Simulation summary

When a gain peak (mostly the umbrella of CH3 bonded to Si) in the infrared difference spectrum (after less before, reacting groups only, field normal to the surface, 20 cm-1 line width) of the step O-H* + SiMe3(NC4H8) → O-SiMe2(NC4H8)* + CH4 on alpha-cristobalite SiO₂ (101) surface carrying 4.9 × 10¹⁴ single silanols/cm² (in-plane cell area of 1.6 nm²) is calculated with r2SCAN+rVV10 (remark: such values missed their lab check in r2SCAN+rVV10; the product may have lower forms), the harmonic wavenumber is 1270 cm-1. When Cr on Ga's site in zinc-blende GaP (F-43m) (in its lowest form at each charge) is calculated with DD-r2SCAN (remark: not checked against measurements), the relaxation volume (charge +1, Fermi level at the valence band top) is 0.2 Å³, the relaxation volume (charge +1, Fermi level at the conduction band bottom) is -2.6 Å³, the slope of the formation energy with tensile biaxial strain in the (001) plane (charge +1, Fermi level at the valence band top) is -2 meV/% and the slope of the formation energy with tensile strain under uniaxial stress along [110] (charge +1, Fermi level at the valence band top) is -1 meV/%. We ran HISS on near-interface Sn_Ga in an a-HfO₂/a-InGa₃Zn₂O₈ stack (interface 2, depth 0.4 Å into a-InGa₃Zn₂O₈, 4 oxygen neighbors) (remark: one site in one model; not converged with the cell's size; the same calculation in HSE06 missed its lab check) and found that its effective correlation energy U (charge 0) is -0.57 eV. When m-zirconia is calculated with hybrid DFT (HSE06), the distance from Zr to O (the 3rd to 5th nearest O) is 2.15 Å and the stretching force constant between Zr and O (the 3rd to 5th nearest O) is 3.3 eV/Å². We ran r2SCAN+rVV10//rev-vdW-DF2 on the reaction Si3H8* → SiH3SiH2* + SiH3* on Co/Si-terminated CoSi(100) precovered with 1.9 (EtCp) per nm² (1.56 nm² cell) (remark: the same calculation in rev-vdW-DF2 missed its lab check on clean surfaces' barriers; the slab's lower magnetic state isn't used; the clean surface's cell may differ in width) and found that its energy of the transition state less that on the clean surface, both relative to the gas is 0.65 eV. When an O atom (bonded to 1 In, 1 Ga and 1 Zn; 3.65 Å from the defect) at an O vacancy holding one H (charge -1; as H on metal; the missing O was bonded to 2 Ga and 1 Zn; nearest metals Ga at 1.4 Å, Zn at 1.9 Å, Ga at 2.3 Å, Ga at 3.0 Å and Zn at 3.4 Å) in amorphous InGaZnO₄ is calculated with HSE06 on r2SCAN geometries (remark: such values missed their lab check; a learned potential made the glass; it may ionize in a larger cell; metals trap two of the electrons, and in HSE06 such forms are almost never as stable as charge +1), the quadrupole coupling C_Q of ¹⁷O is 5.25 MHz. When an O atom (bonded to 4 In; 3.54 Å from the defect) at an O vacancy (charge 0; the missing O was bonded to 4 In; nearest metals In at 1.7 Å, In at 2.4 Å, In at 2.5 Å, In at 2.8 Å and Zn at 3.7 Å) in In-Zn-O in the amorphous phase (In:Zn at. ratio 2:1) is calculated with DFT (r2SCAN) (remark: such values missed their lab check; a learned potential made the glass; includes a lasting rearrangement of the glass), the quadrupole coupling C_Q of ¹⁷O is -2.52 MHz and the field-gradient asymmetry η is 0.88. When an O atom (in C2H6AlO; bonded to C and Al; accepting an H bond from O) of the adsorbed product of the step O-AlMe2* + H2O2 → O-AlMe(OMe)* + H2O (earlier: AlMe3 monomer binds at O-H and loses Me as CH4) on hydroxylated α-Al₂O₃(0001) surface with 15.3 bridging OH groups per nm² (adsorbate coverage of 0.73 per nm²) is calculated with r2SCAN ΔSCF on r2SCAN+rVV10 geometries (remark: not checked against measurements; the product may have lower forms), the core-level O 1s binding-energy shift (relative to O bonded to H and O in gaseous H2O2) is -5.42 eV, the initial-state part of the O 1s shift (relative to O bonded to H and O in gaseous H2O2) is -3.45 eV and the final-state (screening) part of the O 1s shift (relative to O bonded to H and O in gaseous H2O2) is -1.97 eV. When Be on B's site in h-BN (P63/mmc) (at the measured lattice, charge 0, spin 1/2, about C2v symmetry, nucleus: B with 3 N at 1.41 to 1.47 Å, 3.95 Å from the atom with the most spin, mean of 2 alike) is calculated with hybrid DFT (HSE06) (remark: in a test radical the isotropic part was over 25% off the all-electron value), the isotropic ¹¹B hyperfine coupling a is -4.29 MHz and the axial ¹¹B hyperfine coupling b (A∥ = a + 2b) is -0.79 MHz. When the band of the symmetric C-H stretch of CH3 bonded to Si (3 modes per cell) at the reacting site before the step Cl* + SiMe3* → SiMe3Cl (earlier: SiMe3Cl dissociates at its bond to Cl) on bare Ir(111) (1.0 nm² cell) is calculated with rev-vdW-DF2 (remark: not checked against measurements), the infrared intensity (per cell, field normal to the surface) is 0.8 km/mol. When an isolated slab with 5 metal-atom layers built from bulk P21/c Hf₀.₅Zr₀.₅O₂ in the (111) orientation (alternating Hf and Zr planes, 3 HCl adsorbed per 49 Å² cell on each surface) is calculated with r2SCAN+rVV10 (remark: not checked against measurements; sensitive to the arrangement of H; the k-mesh can miss a band edge), the ionisation energy (mean of both faces) is 8.02 eV and the electron affinity (mean of both faces) is 4.61 eV. When gaseous Mn(OH)(hfac) (name: (hexafluoroacetylacetonato)(hydroxo)manganese) is calculated with ωB97M-V//ωB97X-D3(BJ), the O 2p share of the orbital emptied by vertical ionization is 52 %, the Mn 3d share of the orbital emptied by vertical ionization is 37 % and the root-mean-square radius of the orbital emptied by vertical ionization is 1.9 Å. When gaseous Rh(CO) (name: carbonylrhodium) is calculated with binary-encounter-Bethe (BEB) theory on G0W0 levels//ωB97X-D3(BJ) (remark: not checked against measurements), the total electron-impact ionization cross section at 8 eV is 0.0438 Å², the total electron-impact ionization cross section at 10 eV is 0.583 Å², the total electron-impact ionization cross section at 12 eV is 1.56 Å², the total electron-impact ionization cross section at 15 eV is 2.84 Å², the total electron-impact ionization cross section at 20 eV is 4.92 Å² and the total electron-impact ionization cross section at 30 eV is 7.66 Å². We ran HSE06 on r2SCAN geometries on an O atom (bonded to 1 In and 3 Zn at 1.97 to 2.10 Å) in amorphous In-Ga-Zn oxide (In:Ga:Zn = 5:1:6) (defect-free, quenched sample 5) (remark: such values missed their lab check; a learned potential made the glass) and found that its quadrupole coupling C_Q of ¹⁷O is -3.08 MHz. We ran RPBE//rev-vdW-DF2 on the reaction Al(iPr-amd)Cl2* → AlCl2* + iPr-amd* on Al/Cu-terminated η2-CuAl(001) (axes b < c < a) (iPr-amd: N,N'-diisopropylacetamidinate) (remark: the reactant is unbound in this method, so this means little) and found that its activation barrier from the adsorbed reactant is 0.30 eV. We ran LAK on r2SCAN geometries on an In atom (bonded to 6 O; 3.32 Å from the defect) at an O vacancy holding one H (charge -1; as H on metal; the missing O was bonded to 1 In and 3 Zn; nearest metals In at 1.7 Å, Zn at 1.9 Å, Zn at 2.0 Å, Zn at 2.2 Å and Zn at 3.1 Å) in In-Zn-O in the amorphous phase (In:Zn at. ratio 1:3) (remark: such values missed their lab check, which had only other elements; a learned potential made the glass; it may ionize in a larger cell; metals trap two of the electrons, and in HSE06 such forms are almost never as stable as charge +1) and found that its quadrupole coupling C_Q of ¹¹⁵In is 135 MHz. We ran RPBE on r2SCAN geometries on Pt diffusing by the vacancy mechanism in niobium diboride (P6/mmm, No. 191) (occupying the Nb lattice site, associated with a missing Nb atom) (remark: the same calculation in r2SCAN missed its lab check) and found that its activation energy of diffusion at a fixed vacancy concentration is 4.35 eV. We ran harmonic transition-state theory on optB88-vdW//rev-vdW-DF2 on the reaction SiH2I2* → SiHI2* + H* on Ni/Si-terminated NiSi(111) precovered with 5.2 I per nm² (1.16 nm² cell) (remark: the same calculation in rev-vdW-DF2 missed its lab check on clean surfaces' barriers; the layer rearranges into a higher form than its reference, and a lower one may exist) and found that its log10 of the reaction probability per collision from the gas (300 °C, if the layer doesn't block it) is -7.8. We ran rev-vdW-DF2 on atomic iodine on the silicon-terminated (112) face of tetragonal MoSi₂ precovered with bromine at 6.5 atoms/nm² (in-plane cell area 1.24 nm²) (remark: this method missed its lab check on clean surfaces; the surface itself rearranges; the layer has a lower arrangement that the search missed) and found that its adsorption energy (negative if bound) is -2.26 eV and its change in adsorption energy from the clean surface (positive if weaker) is 0.45 eV. When InGaZnO4 (R3m) with B on 11.1% of the Zn sites (1.4×10²¹ cm⁻³) (crystal with Ga and Zn in separate layers, periodic array of neutral dopants, at the undoped r2SCAN lattice, site symmetry m, no spin-orbit coupling) is calculated with HSE06 on r2SCAN geometries (remark: not checked against measurements; another form is close in energy, and other methods may prefer it), the number of free electrons per dopant is 1. When an O atom (bonded to 3 Ga; 3.86 Å from the defect) at an O vacancy holding one H (charge +1; as H on metal; the missing O was bonded to 3 Ga; nearest metals Ga at 2.0 Å, Ga at 2.1 Å, Ga at 2.2 Å, In at 3.5 Å and In at 3.7 Å) in amorphous In-Ga oxide (In:Ga = 1:5) is calculated with LAK on r2SCAN geometries (remark: such values missed their lab check; a learned potential made the glass), the quadrupole coupling C_Q of ¹⁷O is 6.44 MHz. When an extra Cl atom in amorphous Mo2C (in one cell, at the most stable site, with nearby atoms Mo 2.35, Mo 2.40, Mo 2.42, Mo 2.47, Mo 2.52 Å away, without zero-point energy) is calculated with PBEsol on rescaled r2SCAN geometries (remark: not checked against measurements; a site's energy may be too low, if the glass itself settled; a most stable site has a host atom moved to another place, and a lower one may have been missed; a learned potential made the glass), the solution energy at the most stable site (per atom, from Cl2 gas) is 0.15 eV. We ran DFT (r2SCAN) on interstitial K in zinc-blende GaAs (F-43m) (in the lowest form on its migration path) (remark: this method missed its lab check) and found that its isotropic principal value of the elastic dipole (positive if it expands the crystal) (charge +1, Fermi level at the valence band top) is 14.1 eV. We ran ωB97M-V/SMD//B3LYP-D4 on the second transition state in the aqueous cleavage of the Ge-O bond of Ge(OH)3-OSiH3 (a cluster model of SiGe's oxide) by HF (4 further explicit waters, etchant at 1 mol/L, associative path; at this point: H transfer) and found that its Ge-O Wiberg bond order (bond to the leaving group) is 0.44, its intrinsic atomic orbital charge on the central Ge is 1.77 e and its intrinsic atomic orbital charge on the leaving O is -0.89 e.